crystal & space group & case & method & remark & result \\
\hline
triclinic C14H12O8S4 & P-1 & at 1.5 GPa & r²SCAN+D3(BJ) & doubtful & me* 3.24 mₑ \\
orthorhombic Na2HgSnS2Te2 & Fmm2 & uniaxial [001] strain of +1% & PBEsol & - & D(E) averaged from about 0.2 eV below to about 0.2 eV above EF 0.097 states/eV per atom; E_strained − E_unstrained 0.205 meV per atom; uniaxial normal stress (compression negative) 0.233 GPa \\
orthorhombic Y2Pt2Co & Immm & at 15 GPa & SevenNet-l3i5 (machine-learned potential) & - & mean atomic volume 18.2 Å³/atom \\
cubic CsYbBr3 & Pm-3m & - & r2SCAN & - & Hill-averaged shear modulus GH 14.79 GPa; Young's modulus (Voigt–Reuss–Hill average) 37.23 GPa; C11 58.03 GPa; C12 9.62 GPa; C44 10.51 GPa; VRH Poisson's ratio 0.259 \\
trigonal SrMg2Te3 & P-3m1 & - & HSE06+BSE & - & median optical transition energy 4.257 eV \\
orthorhombic C5H5Br2N & Pca21 & at 1.5 GPa & DD-RSH-CAM & - & calculated Eg (direct) 4.960 eV \\
L10 FeNi & P4/mmm & -2.4% uniaxial strain along [001] & PBEsol & - & mean transverse normal strain 0.939 % \\
monoclinic NaMg2AlSeS3 & Cm & -1% isotropic strain within the (010) plane & PET-OMat-S (machine-learned potential) & - & E_strained − E_unstrained 0.723 meV per atom; average of the two in-plane principal stresses (tension taken as positive) -0.493 GPa \\
Co3AgAl4 & P3m1 & - & r²SCAN+rVV10 & - & D(E) averaged from about 0.2 eV below to about 0.2 eV above EF 0.473 states/eV per atom; DOS spin polarization near EF -35.73 %; Hill-averaged shear modulus GH 44.18 GPa; Young's modulus (Voigt–Reuss–Hill average) 118.9 GPa; C11 188.7 GPa; C12 123.7 GPa \\
BaGa2B2O7 & R32 & - & PBEsol & without LO-TO splitting & highest-frequency Γ mode without LO–TO splitting 1240 1/cm \\
cubic LaTi7O12 & Im-3 & - & PBEsol & - & total magnetic moment per atom 0.28 Bohr magnetons per atom \\
monoclinic InSbSTe2 & Cm & - & vdW-DF3-opt2 & doubtful: it includes the strain energy of another functional's geometry & formation enthalpy -0.03 eV/atom \\
tetragonal Fe2Co4AlZn & P4/nmm & - & PBEsol+DMFT & - & highest long-lived on-site d-electron moment in the paramagnetic (PM) phase 2.513 μB; largest instantaneous d-shell magnetic moment 2.736 μB \\
2H-copper(I) aluminate & P63/mmc & +0.5% isotropic strain within the (10-10) plane & HSEsol & - & calculated bandgap 3.39 eV \\
Ag5Pd5Sn2 & Pmm2 & Pmm2 order with 17% unlike pairs & PBEsol & - & formation enthalpy -0.22 eV/atom \\
tetragonal FePt2Ga & I4/mmm & uniaxial [001] strain of -2% & PET-OMat-S (machine-learned potential) & - & E_strained − E_unstrained 2.918 meV per atom; uniaxial normal stress (compression negative) -2.675 GPa \\
SnGeSeTe & R3m & +2% biaxial strain in the (10-10) plane, other dimensions held & MACE-MPA-0 (machine-learned potential) & - & E_strained − E_unstrained 4.699 meV per atom; average of the two in-plane principal stresses (tension taken as positive) 1.272 GPa \\
trigonal Fe5Sn & P-3m1 & - & MS-PBEl & - & mean atomic volume 12.9 Å³/atom \\
monoclinic Mg3SnPb2As3Sb3 & Cm & - & r2SCAN & - & mean atomic volume 31.8 Å³/atom \\
trigonal Cu2TiF6 & P-31m & - & rMS-RPBEl & - & mean atomic volume 12.6 Å³/atom \\
CoPtNi2Ge2 & P4mm & on the lattice of PdPtNi2Ge2 & SCAN+rVV10 & - & total magnetic moment per atom 0.17 Bohr magnetons per atom \\
rhombohedral Zn5Se4Te & R3m & - & SevenNet-0 (machine-learned potential) & - & compression modulus 54 GPa \\
face-centered cubic platinum & - & - & HSE06 & doubtful: the run may have ended in a false, metastable or unconverged electronic or spin state & D(E) averaged from about 0.2 eV below to about 0.2 eV above EF 1.393 states/eV per atom; average band velocity magnitude at EF 6.622 10⁵ m/s \\
orthorhombic TaW2B4 & Immm & - & PBEsol & - & elastic Debye temperature θD 599.8 K \\